Simulation summary

Task: estimate the r²SCAN+rVV10 result for the etch step (*CH2)SiF2(CH3) + HF(g) + H2O(g) → *CH3 + H2O(g) + SiF3(CH3)(g) (HF breaking the last Si-C back bond, with H2O as the proton's relay) on hydroxylated (101) surface of α-cristobalite SiO2 with 4.9 single silanol groups nm⁻² (1.63 nm² slab cell).
Answer: silicon-fluorine distance in the transition-state geometry, for the bond that forms 1.72 angstrom, oxygen-hydrogen distance in the transition-state geometry, for the bond that forms 0.99 angstrom, carbon-hydrogen distance in the transition-state geometry, for the bond that forms 1.36 angstrom, interatomic F-H distance in the activated complex (bond cleaved by the reaction) 1.76 angstrom, interatomic O-H distance in the activated complex (bond cleaved by the reaction) 1.29 angstrom and interatomic Si-C distance in the activated complex (bond cleaved by the reaction) 2.01 angstrom

Q: What does r²SCAN+rVV10 give for the etch step (*Ge)2(*SiH)SiF + HF(g) + H2O(g) → (*Ge)2SiF2 + *SiH2 + H2O(g) (HF breaking the Si-Si dimer bond, with H2O as the proton's relay; Ge in place of two of the site's Si neighbours) on Si(100)-(2×1), with one H on each dimer atom (1.18 nm² cell)?
A: The silicon-fluorine distance in the transition-state geometry, for the bond that forms is 1.67 angstrom, the oxygen-hydrogen distance in the transition-state geometry, for the bond that forms is 1.01 angstrom, the silicon-hydrogen distance in the transition-state geometry, for the bond that forms is 2.09 angstrom, the interatomic F-H distance in the activated complex (bond cleaved by the reaction) is 1.53 angstrom, the interatomic O-H distance in the activated complex (bond cleaved by the reaction) is 1.05 angstrom and the r‡(Si-Si), bond cleaved in the reaction is 3.27 angstrom.